Calculated properties

Compound & Symmetry & Case & Theory & Remark & Result \\
\hline
orthorhombic PtSiTa & Pnma, orthorhombic & - & hybrid DFT (HSE06) & - & volume 15 Å³/atom \\
cubic HfZn$_{4}$Zr & F$\bar{4}$3m, cubic & - & DFT (PBEsol) & - & density of states within about 0.4 eV of the Fermi level 0.943 states/eV per atom \\
monoclinic Ag$_{2}$La$_{2}$O$_{5}$(100) & C2/m, monoclinic & 6.1 Å slab & r²SCAN+D3(BJ) & - & density of states within about 0.2 eV of the Fermi level 0.275 states/eV per atom \\
AgGeAsO5 & C2/c & - & DFT (r2SCAN) & - & lattice constant a 6.707 Å; lattice constant b 8.810 Å; lattice constant c 6.830 Å \\
TiMoC & I41md & (110) surface, 4.5 Å film & BEEF-vdW & - & work function 3.7 eV \\
tetragonal Al$_{3}$CoIrRh & P4mm, tetragonal & Pt substituting for Ir, sublattice concentration 1/4 & DFT (r2SCAN) & - & density of states within about 0.4 eV of the Fermi level 0.252 states/eV per atom; spin polarisation near the Fermi level 37.13 %; net spin moment of the cell 2.546 μB; largest spin moment on one atom 0.938 μB \\
trigonal NbPtS$_{4}$ & P$\bar{3}$m1, trigonal & Sb substituting for S (next to 3 Nb), sublattice concentration 1/16 & DFT (r2SCAN) & - & density of states within about 0.4 eV of the Fermi level 0.311 states/eV per atom \\
tetragonal GdO$_{4}$V & I4$_{1}$/amd, tetragonal & Br substituting for O, sublattice concentration 1/24 & DFT (PBEsol) & - & net spin moment of the cell 43 μB; largest spin moment on one atom 6.883 μB \\
monoclinic Bi$_{4}$Ti & C2/c, monoclinic & Sc substituting for Ti, sublattice concentration 1/6 & HISS & - & density of states within about 0.4 eV of the Fermi level 0.494 states/eV per atom \\
tetragonal GeTe$_{2}$(110) & I$\bar{4}$2d, tetragonal & 20.5 Å slab & DFT (r2SCAN) & - & electron affinity 4.8 eV \\
La2CoPdC & P4/mmm & Zn substituting for Pd, 1 in 6 & DFT (PBEsol) & - & substitution energy 0.8 eV \\
CaIrP & I41md & (110) surface, 11.7 Å film & vdW-DF2 & doubtful: it includes the strain energy of another functional's geometry & surface energy 0.9 J/m2 \\
monoclinic Li$_{3}$O$_{4}$Os(010) & C2/m, monoclinic & 4.3 Å slab & N12 & not the ground state & net magnetic moment 0.2 μB/atom \\
trigonal HfMoN$_{4}$Zr$_{2}$ & P3m1, trigonal & Nb substituting for Hf, sublattice concentration 1/4 & hybrid DFT (HSE06) & doubtful: it includes the strain energy of another functional's geometry & substitution energy 0.7 eV \\
orthorhombic N$_{2}$OTaY(010) & Pmc2$_{1}$, orthorhombic & 6.1 Å slab & hybrid DFT (HSE06) & - & ionization energy 5.8 eV \\
SnTe$_{2}$Zn & - & neutral Te vacancy defect (next to 3 Sn) in a sheet, 36-atom supercell, elemental reference states & DFT (PBEsol) & - & formation energy 1.7 eV \\